DFT results

At the r2SCAN with spin–orbit coupling level, free carriers (electrons) in Cs2SiAs2 [Ibam] shows a Seebeck coefficient at 900 K and a carrier concentration of 1e+18 cm⁻³ of -750 μV K⁻¹, a Seebeck coefficient at 900 K and a carrier concentration of 1e+19 cm⁻³ of -553 μV K⁻¹, a Seebeck coefficient at 900 K and a carrier concentration of 1e+20 cm⁻³ of -355 μV K⁻¹ and a Seebeck coefficient at 900 K and a carrier concentration of 1e+21 cm⁻³ of -157 μV K⁻¹.

According to r2SCAN with spin–orbit coupling, free carriers (electrons) in Y2ScN3 [P-3m1] (remark: The undoped crystal's own electrons and holes change the coefficient by 10 μV/K or more up to 10¹⁸ per cm³ at 600 K and up to 10¹⁹ at 900 K, and the second set's often at heavier doping and lower temperature too. Those values hang on the gap, and on giving electrons and holes the same relaxation time. r2SCAN usually makes a gap too narrow. HSE06 gives these bands a gap of 0.98 eV) has a Seebeck coefficient at 900 K and a carrier concentration of 1e+18 cm⁻³ of -167 μV K⁻¹, a Seebeck coefficient at 900 K and a carrier concentration of 1e+19 cm⁻³ of -294 μV K⁻¹, a Seebeck coefficient at 900 K and a carrier concentration of 1e+20 cm⁻³ of -202 μV K⁻¹ and a Seebeck coefficient at 900 K and a carrier concentration of 1e+21 cm⁻³ of -69 μV K⁻¹.